Simulation summary

Crystal & System & Method & Remark & Result \\
\hline
amorphous In-Ga oxide (In:Ga = 1:1) & defect-free & HSE06 ΔSCF on r2SCAN geometries & such values missed their lab check; a learned potential made the glass & change in the average core-level binding-energy difference O 1s minus In 3d from crystalline In$_2$O$_3$, maximum among 8 quenched samples 0.19 eV; 1σ dispersion over 8 quenched configurations of the change in the site-averaged BE difference, O 1s minus In 3d 0.06 eV \\
amorphous In-Ga-Zn oxide (In:Ga:Zn = 3:1:1) & defect-free & LAK ΔSCF on r2SCAN geometries & such values missed their lab check; a learned potential made the glass & change in the average core-level binding-energy difference O 1s minus In 3d from crystalline In$_2$O$_3$, maximum among 8 quenched samples 0.05 eV; 1σ dispersion over 8 quenched configurations of the change in the site-averaged BE difference, O 1s minus In 3d 0.04 eV; change in the mean O 1s − Zn 2p binding-energy difference relative to crystalline ZnO, mean over 8 quenched samples -0.42 eV; shift of the mean BE(O 1s) − BE(Zn 2p) versus crystalline ZnO, minimum over 8 quenched samples -0.56 eV; change in the average core-level binding-energy difference O 1s minus Zn 2p from crystalline ZnO, maximum among 8 quenched samples -0.33 eV; 1σ dispersion over 8 quenched configurations of the change in the site-averaged BE difference, O 1s minus Zn 2p 0.08 eV \\
amorphous indium-zinc oxide (5:1 In:Zn) & in the absence of defects & r2SCAN ΔSCF & such values missed their lab check; a learned potential made the glass & change in the mean O 1s − In 3d binding-energy difference relative to crystalline In$_2$O$_3$, mean over 7 quenched samples -0.15 eV; shift of the mean BE(O 1s) − BE(In 3d) versus crystalline In$_2$O$_3$, minimum over 7 quenched samples -0.20 eV; change in the average core-level binding-energy difference O 1s minus In 3d from crystalline In$_2$O$_3$, maximum among 7 quenched samples -0.11 eV; 1σ dispersion over 7 quenched configurations of the change in the site-averaged BE difference, O 1s minus In 3d 0.04 eV; change in the mean O 1s − Zn 2p binding-energy difference relative to crystalline ZnO, mean over 7 quenched samples -0.54 eV; shift of the mean BE(O 1s) − BE(Zn 2p) versus crystalline ZnO, minimum over 7 quenched samples -0.64 eV \\
a-InGaZnO (In:Ga:Zn = 2:1:3) & pristine, quenched model 6 & LAK ΔSCF on r2SCAN geometries & such values missed their lab check; a learned potential made the glass & Δ(ΔBE) vs. crystalline In$_2$O$_3$ (mean O 1s BE minus mean In 3d BE) 0.07 eV; average O 1s − Ga 2p core-level binding energy difference minus that of crystalline β-Ga$_2$O$_3$ -0.52 eV; Δ(ΔBE) vs. crystalline ZnO (mean O 1s BE minus mean Zn 2p BE) -0.48 eV \\
amorphous In-Zn oxide (In:Zn = 1:3) & defect-free & LAK ΔSCF on r2SCAN geometries & such values missed their lab check; a learned potential made the glass & change in the mean O 1s − In 3d binding-energy difference relative to crystalline In$_2$O$_3$, mean over 7 quenched samples -0.02 eV; shift of the mean BE(O 1s) − BE(In 3d) versus crystalline In$_2$O$_3$, minimum over 7 quenched samples -0.12 eV; change in the average core-level binding-energy difference O 1s minus In 3d from crystalline In$_2$O$_3$, maximum among 7 quenched samples 0.04 eV; 1σ dispersion over 7 quenched configurations of the change in the site-averaged BE difference, O 1s minus In 3d 0.05 eV; change in the mean O 1s − Zn 2p binding-energy difference relative to crystalline ZnO, mean over 7 quenched samples -0.50 eV; shift of the mean BE(O 1s) − BE(Zn 2p) versus crystalline ZnO, minimum over 7 quenched samples -0.60 eV \\